Calculated properties

amorphous In-Ga-Zn-O (In:Ga:Zn = 1:4:1), In atom (with a share of the trapped electrons; neighbours O at 2.11, 2.23, 2.27 and 2.46 Å; nearest metal Ga at 2.66 Å; 4.24 Å from the defect) at interstitial H (charge -1; as a hydroxyl; nearest metals Ga at 2.4 Å, Ga at 2.5 Å, Ga at 2.9 Å, In at 3.1 Å and Ga at 3.3 Å) | r²SCAN (remark: a learned potential made the glass; metals trap two of the electrons, and in HSE06 such forms are almost never as stable as charge +1) | gain of s electrons in the atom's sphere (relative to the same atom without the defect): 0.19
zincblende SiGe, F_i, an ordered alloy, charge 0, spin 1/2, about Cs symmetry, nucleus: F with 1 Si at 1.64 Å, part of the defect, 2.2 Å from the atom with the most spin | PBEsol on HSE06 geometries (remark: this charge is never the stable one) | net spin on the atom (in its Voronoi cell): 0.029 electrons
amorphous In-Ga-Zn oxide (In:Ga:Zn = 5:1:6), O atom (bonded to 2 In and 1 Zn at 1.93 to 2.25 Å), defect-free, quenched sample 4 | HSE06 on r2SCAN geometries (remark: such values missed their lab check; a learned potential made the glass; the sign means little, as η is near 1) | quadrupole coupling C_Q of ¹⁷O: 4.30 MHz
InGaZnO4 in the amorphous phase, Zn atom (bonded to 4 O; 2.75 Å from the defect) at interstitial H (charge -1; as a hydroxyl; nearest metals Ga at 2.4 Å, In at 2.6 Å, Ga at 2.7 Å, Zn at 2.8 Å and In at 3.3 Å) | HSE06 on r2SCAN geometries (remark: such values missed their lab check; a learned potential made the glass; it may ionize in a larger cell; metals trap two of the electrons, and in HSE06 such forms are almost never as stable as charge +1) | quadrupole coupling C_Q of ⁶⁷Zn: 23.1 MHz
La-doped wurtzite GaN with La on 33.3% of cation sites, (0001) film at +3% biaxial strain, one quasi-random Ga32La16N48 cell | LDA (remark: not checked against measurements) | electromechanical coupling kt²: 4.3 %
amorphous TiO2 with 4.1 OH per nm², reaction [C4H9S]* + Hf(NMe2)4 → NMe2* + [C4H9S]Hf(NMe2)3 (Hf(NMe2)4 = tetrakis(dimethylamido)hafnium) at a full inhibitor layer of butanethiol (bound by BuSH + OH* → C4H9S* + H2O; 2.7 per nm²), 1.46 nm² cell | HSE06-D3(BJ)//r2SCAN+rVV10 (remark: not checked against measurements; one patch of a glass that a learned potential made) | reaction energy (from the separated reactants to the separated products): 0.25 eV
polar orthorhombic (Pca21) Hf0.5Zr0.5O2 with Ti on 3.12% of the cation sites, stress-free, one quasi-random Zr16Hf15TiO64 cell, single domain, axis 1 the long one and 3 along the polarization as counted from fluorite | PBEsol (remark: not checked against measurements) | elastic constant C11: 361 GPa | elastic constant C22: 382 GPa | elastic constant C33: 371 GPa | elastic constant C23: 124 GPa | elastic constant C13: 106 GPa | elastic constant C12: 140 GPa
amorphous HfO2 with 6.7 OH per nm², reaction O-H* + Ru(EtCp)2 → O-Ru(EtCp)* + EtCpH (Ru(EtCp)2 = bis(ethylcyclopentadienyl)ruthenium), 1.19 nm² cell | ωB97M-V//r2SCAN+rVV10 (remark: not checked against measurements; one patch of a glass that a learned potential made) | reaction energy (from the separated reactants to the adsorbed products): 0.14 eV | reaction energy (from the separated reactants to the separated products): 1.30 eV | reaction energy (from the separated reactants to the separated products, with the surface annealed): 1.15 eV | desorption energy of the gaseous product: 1.15 eV
interstitial F impurity in the subsurface of Mo(321) (stepped), the most weakly bound atom of an adsorbed layer of 5.4 F atoms/nm² (3 per cell), with the others left on the surface, most stable site up to 2.15 Å deep | rev-vdW-DF2 | largest displacement of a host atom (in the cell, from all its F atoms together): 0.59 Å | strain energy of the host lattice (in the cell, from all its F atoms together): 2.43 eV
α-cristobalite SiO2(101) with 4.9 NH2 per nm², band of the scissor of CH2 bonded to C and N (mixed with the antisymmetric deformation of CH3 bonded to N; antisymmetric deformation of CH3 bonded to C; 2 modes per cell) at the reacting site after the step N-H* + Hf(NEtMe)4 → N-Hf(NEtMe)3* + HNEtMe, 1.6 nm² cell | rev-vdW-DF2 (remark: such values missed their lab check in r2SCAN+rVV10; one of several forms of this termination; the product may have lower forms) | harmonic wavenumber (intensity-weighted mean): 1451 cm-1
Mo3Al (space group Pm-3n), Cl trapped at a vacancy of Al, Cl next to 11 Mo, including the vacancy's formation, Cl taken from HCl with release of H2, removed Al referred to the pure element | r2SCAN+rVV10 on rescaled r2SCAN geometries (remark: not checked against measurements) | solution energy (without zero-point energy): 5.36 eV | solution energy (with zero-point energy from r2SCAN): 5.34 eV
SrHg2In2 (space group I4/mmm), r2SCAN structure | r²SCAN | product ρλ of resistivity and mean free path (constant mean free path, along a): 13.3 ×10⁻¹⁶ Ω m² | product ρλ of resistivity and mean free path (constant mean free path, along c): 18.5 ×10⁻¹⁶ Ω m² | product ρλ of resistivity and mean free path (constant mean free path, from the conductivity's mean over directions): 14.6 ×10⁻¹⁶ Ω m²
single Na atom on freestanding GaSe monolayer with one Se vacancy in the top Se layer | rev-vdW-DF2 on r2SCAN+rVV10 geometries (remark: not checked against measurements) | barrier to pass through the sheet from where it lands (from above): 2.76 eV | barrier to pass through the sheet from where it lands (from below): 2.87 eV
an isolated pair of neutral Mo and Os atoms, lowest electronic state found, the interaction energy over the bare nuclei's repulsion | scalar-relativistic r2SCAN (remark: not checked against measurements) | screening function (0.8 Å apart): 0.0113 | screening function (0.9 Å apart): 0.00745 | screening function (1 Å apart): 0.00492
bixbyite In2O3 (space group Ia-3), vacancy of In next to interstitial H, charge -2, C1 symmetry, atom: the defect's H, with 1 O as neighbours | r²SCAN | distance H···O (to the nearest acceptor that the O-H faces): 1.93 Å | distance O···O (to the nearest acceptor that the O-H faces): 2.82 Å | angle O-H···O (to the nearest acceptor that the O-H faces): 148 degrees
an isolated pair of neutral Ga and Pt atoms, lowest electronic state found, spin-unrestricted | scalar-relativistic r2SCAN | net number of unpaired spins (0.35 Å apart): 3 | net number of unpaired spins (0.4 Å apart): 3 | net number of unpaired spins (0.45 Å apart): 3 | net number of unpaired spins (0.5 Å apart): 1 | net number of unpaired spins (0.6 Å apart): 1 | net number of unpaired spins (0.7 Å apart): 1
Si28B6P4O75 model of BPSG with three B and two P for every 14 Si, reaction P=O + H2O → P(OH)-OH of one molecule with one P=O bond, at one 1.45 Å bond picked as typical, with the attacked P bonded to O at 1.45, O at 1.57, O at 1.57 and O at 1.58 Å, and the double bond's O to P at 1.45 Å, the 2nd of 2 such | transition-state theory on r2SCAN+rVV10 (remark: not checked against measurements; the glass is a bond-switching model; may be several orders of magnitude too high; no tunnelling or back reaction) | log10 of the rate constant in s⁻¹ (once the molecule is beside the bond, 25 °C): -15.1 | log10 of the rate per bond in s⁻¹ (in equilibrium with the gas at 1 bar, 25 °C): -15.1
a 2-atom Mo cluster on Si(100)-(2×1), with one Cl on each dimer atom, lowest form found, including any reaction with the surface | PBEsol (remark: the same calculation in r2SCAN+rVV10 missed its lab check; may include a change of the surface itself; it reacts with the surface, and a lower structure may well be missing) | energy per atom relative to the bulk metal: 2.01 eV | binding energy per atom against free atoms (positive if bound): 5.11 eV
TiN (100), bare, bis(ethylcyclopentadienyl)ruthenium adsorbed on a full inhibitor layer of pivalic acid (bound by tBuCOOH → C5H9O2* + ½ H2; 3.9 per nm²), less one molecule per cell,, 1.78 nm² cell | transition-state theory on r2SCAN+rVV10 (remark: not checked against measurements; its electronic state is in doubt; with estimated vibrations) | log10 of the rate constant of molecular desorption in s⁻¹ (150 °C): 12.2
one Ni atom on suspended single-layer 1H-MoSe2 with one O substituting for Se on the upper side | RPBE on r2SCAN+rVV10 geometries (remark: the same calculation in r2SCAN+rVV10 missed its lab check; the path crosses beside the opening) | energy relative to the free atom (at the transition state for passing through): -0.96 eV | energy relative to an adatom on the pristine sheet (at the transition state for passing through): 1.30 eV
bare Ru(0001), ordered monolayer of the phosphonic acid C12H11O3P (R-PO(OH)2 → RPO3H* + ½ H2, R = biphenyl-4-yl) | r2SCAN+rVV10 on rev-vdW-DF2 geometries (remark: not checked against measurements; a small difference, which magnifies errors) | reaction energy per added molecule (on going from 3.17 to 3.97 per nm², negative if favourable): -3.8 eV | reaction energy per added molecule (on going from 3.97 to 4.54 per nm², negative if favourable): -2.9 eV
gaseous ZnCl(OMe), name: chloro(methoxo)zinc | ωB97X-D3(BJ) | zero-point energy: 1.165 eV | lowest harmonic wavenumber: 85 cm-1 | highest harmonic wavenumber: 3094 cm-1
gadolinium-doped tetragonal Hf0.5Zr0.5O2 (space group P42/nmc) with Gd on 6.25% of its cation sites and compensating vacancies on 1.56% of its O sites, clamped to the polar phase's (001) plane at -3% biaxial strain, in its own lowest orientation, one quasi-random Hf15Zr15Gd2O63 cell | PBEsol (remark: not checked against measurements) | mean optical permittivity: 5.33
gas-phase negative ion formation via e⁻ + CoCl2(AsH3) → CoCl(AsH3)⁻ + Cl | CCSD(T)//ωB97X-D3(BJ) (remark: not checked against measurements; a ground state's spin is unsure) | thermochemical threshold energy at 0 K: 2.75 eV
gas-phase reaction [Ag(iPr-amd)]2 → 2 Ag(iPr-amd), iPr-amd: N,N'-diisopropylacetamidinato | a collision-limit estimate on ωB97M-V//PBE0-D3(BJ) (remark: not checked against measurements) | log10 of an upper bound on the high-pressure rate constant in s⁻¹ (200 °C): -10.3 | log10 of an upper bound on the high-pressure rate constant in s⁻¹ (300 °C): -4.7 | log10 of an upper bound on the high-pressure rate constant in s⁻¹ (400 °C): -0.8
3C-SiC (space group F-43m, No. 216), As_i | DD-RSH-CAM (remark: a lower state may be missing; a less sure level; the guest may have taken a host atom's site; this method missed its lab check on levels) | zero phonon line (hole capture at charge +1): 1.32 eV | relaxation energy (hole capture at charge +1): 0.39 eV | mean phonon energy (hole capture at charge +1): 128 meV | lower bound on the Huang Rhys factor (hole capture at charge +1): 3.1 | classical barrier to nonradiative capture (hole capture at charge +1): 0.55 eV | emission peak if radiative (hole capture at charge +1): 0.93 eV
the first intermediate in the aqueous cleavage of the Sn-O bond of Sn(CH3)(OH)2-OSn(OH)2CH3 (a cluster model of a tin-oxo resist) by oxalic acid, 3 further explicit waters, etchant at 1 mol/L, a path on which the metal first binds the new group; at this point: with the bond whole and a new group other than water on the metal | ωB97M-V/SMD//B3LYP-D4 | Sn-O Wiberg bond order (bond to the leaving group): 0.73 | intrinsic atomic orbital charge on the central Sn: 1.84 e | intrinsic atomic orbital charge on the leaving O: -1.02 e
the gas-phase dissociative electron attachment e⁻ + MoO2F → MoO2⁻ + F | ωB97M-V//ωB97X-D3(BJ) (remark: not checked against measurements) | thermochemical threshold energy at 0 K: 3.77 eV
dissociation step *CH3C(CH)CH → *CH3CCH + *CH on the (110) facet of W | rev-vdW-DF2 | C-C distance in the transition state (breaking bond): 1.83 Å | magnitude of the transition state's imaginary frequency (rigid slab): 353 cm-1 | net Bader charge on the adsorbate in the transition state: -1.79 e | zero-point correction to the forward barrier: -0.06 eV
clean GaAs(001)-c(4×4)β, neutral C atom on As's site, 1.28 nm² cell | r2SCAN+rVV10 (remark: this method missed its lab check; may include the trapping of the dopant's carrier) | segregation energy from the eighth atomic layer to the top atomic layer (negative if favourable): 0.19 eV | segregation energy from the eighth atomic layer to the second atomic layer (a fourfold site next to two anions) (negative if favourable): -0.11 eV | segregation energy from the eighth atomic layer to the second atomic layer (a threefold site next to one anion) (negative if favourable): 0.00 eV | segregation energy from the eighth atomic layer to the fourth atomic layer (negative if favourable): -0.46 eV | segregation energy from the eighth atomic layer to the sixth atomic layer (negative if favourable): 0.03 eV
the gas-phase ion-pair formation e⁻ + GaH3(CO) → GaH2(CO)⁺ + H⁻ + e⁻ | PBE0-D3(BJ)//ωB97X-D3(BJ) (remark: not checked against measurements) | thermochemical threshold energy at 0 K: 9.30 eV
wurtzite CdSe (space group P63mc), interstitial C, with the pure elements as reservoirs | r2SCAN+rVV10 with HSE06 band edges (remark: a lower state may be missing; not checked against measurements) | formation energy with Fermi level in mid gap: 5.08 eV | most stable charge with Fermi level in mid gap: 1 e